Calculated properties

compound	symmetry	functional	states at the Fermi level [per eV per atom]
NiCrAsO6	P42nm	r2SCAN+U	0.15
triclinic Ba2PbOsO6	P-1	DFT (r2SCAN)	0.37
orthorhombic Y2Al	Pnma	DFT (r2SCAN)	0.78
orthorhombic YSc2Ag	Immm	DFT (r2SCAN)	1.32
hexagonal NdRu3B2	P6/mmm	DFT (r2SCAN)	0.60
τ-boride Ni21Sn2B6	-	DFT (r2SCAN)	0.55
Ti4MoIr5	P4/mmm	DFT (r2SCAN)	0.82
monoclinic NiIrZn	C2/m	DFT (r2SCAN)	0.59
Mg3AgAu5	P63/mcm	DFT (r2SCAN)	0.31
tetragonal LaRhCuAl2	P4/nmm	DFT (r2SCAN)	0.52
Sc3Zn2Al	P4/mmm	DFT (r2SCAN)	0.72
tetragonal VPdPt14	P4/mmm	DFT (r2SCAN)	1.37
monoclinic RhTi2S4	C2/m	DFT (r2SCAN)	0.53
Sc3GeTe2	Fddd	DFT (r2SCAN)	0.43
orthorhombic Sr3ZnGa2	Cmmm	DFT (r2SCAN)	0.59
rhombohedral Ti3Ru4Al	R-3m	DFT (r2SCAN)	0.50
monoclinic Ti3NSe3	P21/m	DFT (r2SCAN)	0.36
tetragonal PtAgZn2	P4/mmm	DFT (r2SCAN)	0.21
orthorhombic Mg2Pd8As	Immm	DFT (r2SCAN)	0.32
rhombohedral Lu6RuO12	R-3	DFT (r2SCAN)	0.49
orthorhombic BaPt5Ge3	Cmcm	DFT (r2SCAN)	0.38
La5Co2Au2	P-1	DFT (r2SCAN)	0.76
orthorhombic Y3RhPt2In2Sn	Amm2	DFT (r2SCAN)	0.66
orthorhombic La5CoSi2	Pbam	DFT (r2SCAN)	0.70